In experiments on unstrained ZnS (zincblende, F-43m), the hole mass is 0.59 m_e (300 K).
Task: estimate the LDA result for zinc-blende ZnS (under biaxial strain of +1.6% in the (001) plane).
Answer: orientationally averaged effective hole mass (harmonic average) 0.342 m₀ and strain energy per atom 2.770 meV/atom

Q: What does r²SCAN give for hcp Ru (space group P63/mmc)?
A: The DOS within ~0.2 eV of EF is 0.786 states/eV per atom and the average vF is 6.679 10⁵ m/s.

Task: estimate the GW (G₀W₀@PBE) result for SiAsCl (space group Ima2, no. 46) (external pressure of 1.5 GPa).
Answer: theoretical Eg^dir 1.754 eV

Q: What does PBE give for Pb2SeTe (space group Pm, no. 6) (under biaxial strain of +3% in the (010) plane)?
A: The electron effective mass m* is 0.29 m₀.

Task: estimate the r²SCAN result for YCrGe3 (space group P63/mmc, no. 194) (magnetic ordering: ferromagnetic).
Answer: DOS within ~0.2 eV of EF 0.346 states/eV per atom, spin polarization P close to the Fermi level 2.00 % and highest spin magnetic moment among all atomic sites 2.145 μ_B

Q: What does Stillinger-Weber (force field) give for Cd4Hg2SeS5 (space group P3m1, no. 156) ((11-20) in-plane biaxial strain of +4.5%, no out-of-plane cell relaxation)?
A: The strain energy per atom is 44.50 meV/atom and the average of the two in-plane principal stresses (tension taken as positive) is 5.771 GPa.

Task: estimate the MACE-MPA-0 (machine-learned potential) result for NbAg3 (space group Pm-3m, no. 221) (remark: without LO-TO splitting).
Answer: highest-frequency Γ mode without LO–TO splitting 146 cm-1

Task: estimate the r²SCAN result for BaCa2Ti3O9 (space group Cmmm, no. 65) (external pressure of 4.5 GPa).
Answer: volume 11.6 A^3/atom